Calculated properties

beta-BaCu2S2 | DFT (r2SCAN) | fraction of the positive thermal expansion cancelled by negative-Grüneisen phonons at 300 K (r2SCAN) 0.0 %
K4OBr2 in C2/m | DFT (r2SCAN) | fraction of the positive thermal expansion cancelled by negative-Grüneisen phonons at 300 K (r2SCAN) 0.0 % | (∂T/∂P)_S at 300 K (r2SCAN) 31.8 K/GPa
CaHSeI in Ima2 | DFT (r2SCAN) | fraction of the positive thermal expansion cancelled by negative-Grüneisen phonons at 300 K (r2SCAN) 0.0 %
BaCu2SeS in P4/nmm | DFT (r2SCAN) | fraction of the positive thermal expansion cancelled by negative-Grüneisen phonons at 300 K (r2SCAN) 0.0 %